First-principles data

Ag2Ti (P6/mmm); rev-vdW-DF2 (remark: doubtful: it includes the strain energy of another functional's geometry); ΔHf: 0.1 eV per atom